Pt$_3$P$_4$ in Pca2$_1$ by r2SCAN+rVV10 → E$_f$ -0.57 eV per atom
ScGaAl$_2$O$_6$ in Pna2$_1$ by DFT (r2SCAN) → mass per unit volume 4.32 g/cc, atomisation energy per atom 6.22 eV per atom
(1$\bar{1}$2)-oriented BaLa$_3$Y$_2$ScHfO$_{12}$ surface in P1 by DFT (r2SCAN) → γ$_{surf}$ 1.23 J/m²
magnesite (MgCO$_3$) by hybrid DFT (HSE06) → computed band gap 7.16 eV
Sr$_2$RhSe$_3$F in P2$_1$/c by DFT (r2SCAN) → E$_f$ -1.89 eV per atom
ZnAl$_2$SnO$_6$ in P2$_1$ by r2SCAN+rVV10 → E$_f$ -2.53 eV per atom
Li$_2$ScGa in Fm$\bar{3}$m by DFT (r2SCAN) → mass per unit volume 3.39 g/cc, decomposition energy (negative if stable) 62 meV/atom, atomisation energy per atom 2.79 eV per atom, total DOS at the Fermi energy 0.19 per eV per atom
CuGaGeP3 in P1 by r2SCAN+rVV10 → volume 18.7 Å³ per atom